DFT results

compound	symmetry	lab value	functional	K_0 [GPa]
bct tin	I4/mmm	bulk modulus = 56.65 GPa (body-centered tetragonal, high-pressure phase, extrapolated to zero pressure, diamond anvil XRD)	PET-OMAD-S (machine-learned potential)	53
Na3TlTe3	Pm-3m	-	MACE-MPA-0 (machine-learned potential)	23